When Ga$_{3}$In$_{2}$AlAs$_{2}$Sb$_{4}$ (space group No. 21) is calculated with DFT (PBEsol), the energy of formation is 0.02 eV per atom. We ran PBEsol+D3 on CuCaF$_{5}$ (space group No. 15) (remark: not the ground state; doubtful: it includes the strain energy of another functional's geometry) and found that its energy of formation is -2.40 eV per atom. We ran DFT (r2SCAN) on SnTi$_{2}$ZrSe$_{8}$ (space group No. 12) (remark: doubtful: it includes the strain energy of another functional's geometry) and found that its energy of formation is -1.09 eV per atom. We ran r²SCAN+D3(BJ)-ATM on ordered InP$_{0.125}$As$_{0.875}$ (space group No. 160) and found that its energy of formation is -0.37 eV per atom. We ran PET-OMAD-S (machine-learned potential) on Au$_{2}$ScMg (space group No. 194) and found that its energy of formation is -0.72 eV per atom. When zircon-type VLuO$_{4}$ is calculated with DFT (PBEsol), the energy of formation is -3.07 eV per atom. We ran r²SCAN+D3(BJ) on ZrSnTe4 (space group Cmc21) and found that its energy of formation is -0.64 eV per atom. When η-Sn$_{4}$Au (space group No. 68) is calculated with DFT (r2SCAN), the energy of formation is 0.03 eV per atom. As measured, Sn4Au (phase not stated) has a formation enthalpy of -9.25 kcal/mol (298.15 K). When GaCo$_{5}$Mn$_{6}$ (space group No. 65) is calculated with hybrid DFT (HSE06) (remark: doubtful: it includes the strain energy of another functional's geometry), the energy of formation is -0.15 eV per atom. We ran DFT (r2SCAN) on Sr2PdAg3Zn4 (space group P-4m2) and found that its energy of formation is -0.29 eV per atom. When AlRuCo$_{3}$Ti$_{3}$ (space group No. 20) is calculated with DFT (r2SCAN), the energy of formation is -0.59 eV per atom. We ran optPBE-vdW on La2YSb2 (space group P4/mbm) (remark: doubtful: it includes the strain energy of another functional's geometry) and found that its energy of formation is -1.04 eV per atom. We ran DFT (PBEsol) on CeCs$_{2}$I$_{3}$Br$_{3}$ (space group No. 1) and found that its energy of formation is -1.74 eV per atom. When InNi$_{2}$Mg (space group No. 194) is calculated with r²SCAN+rVV10, the energy of formation is -0.14 eV per atom. When MgCd2ZnTeS3 (space group Cm) is calculated with SCAN+rVV10, the energy of formation is -0.89 eV per atom. We ran vdW-DF3-opt2 on Ga$_{3}$Tl$_{6}$Zr$_{2}$Hf (space group No. 69) (remark: doubtful: it includes the strain energy of another functional's geometry) and found that its energy of formation is -0.02 eV per atom. We ran DFT (r2SCAN) on Ga6N3PAs2 (space group P31m) and found that its energy of formation is -0.22 eV per atom. We ran MS1 on PdPt$_{2}$Ca$_{4}$ (space group No. 166) and found that its energy of formation is -0.68 eV per atom. When Al$_{4}$Pt$_{2}$Ti (space group No. 166) is calculated with DFT (PBEsol), the energy of formation is -0.86 eV per atom. When Al$_{3}$Co$_{3}$Ru$_{3}$ZrHf$_{2}$ (space group No. 44) is calculated with hybrid DFT (HSE06), the energy of formation is -0.72 eV per atom. When V$_{2}$TiN (space group No. 129) is calculated with r²SCAN+D3(BJ)-ATM, the energy of formation is -1.03 eV per atom. We ran r²SCAN+D3(BJ)+SOC on Ag$_{4}$Zn$_{4}$Pt (space group No. 8) (remark: doubtful: it includes the strain energy of another functional's geometry) and found that its energy of formation is -0.11 eV per atom. When a free-standing 2D crystal of ordered SnMoS$_{2.5}$Se$_{1.5}$ (space group No. 8) (1L) is calculated with DFT-LDA (remark: doubtful: it includes the strain energy of another functional's geometry), the energy of formation is -0.43 eV per atom. When ordered Fr$_{2}$MgSe$_{1.5}$S$_{0.5}$ (space group No. 8) is calculated with PET-MAD-S 1.6 (machine-learned potential), the energy of formation is -1.40 eV per atom.